First-principles data

compound & case & theory & remark & result \\
\hline
H-terminated Si(001)-(2×1) with one subsurface Ge atom directly below the reaction site & reaction PH3(g) + H* → PH2* + H2(g) (exchange with a surface group; the two bonds swap partners) at a surface Si atom, 2.36 nm² surface cell & HSE06-D3(BJ)//r²SCAN+rVV10 & not checked against measurements & activation energy from the adsorbed state 2.14 eV; transition state energy with respect to the isolated reactants 1.82 eV; reverse activation energy from the adsorbed products 2.24 eV; E$_{a}$,overall incl. desorption (largest energy increase from any state to a later one) 2.14 eV \\
Si(100)-(2×1), with one H on each dimer atom & etch step (*Si)2(*SiH)SiH + HF(g) + H2O(g) → (*Si)(*SiH)SiHF + *SiH + H2O(g) (HF breaking the Si-Si back bond, with H2O as the proton's relay), 1.18 nm² cell & r²SCAN+rVV10 & this method missed its lab check on barriers & activation energy from the adsorbed state 1.50 eV; TS energy relative to separated reactants 0.71 eV; reverse activation energy from the adsorbed products 1.58 eV \\